monoclinic Mn$_3$OF$_5$ (space group #12) by hybrid DFT (HSE06) -> computed bandgap energy 0.00 eV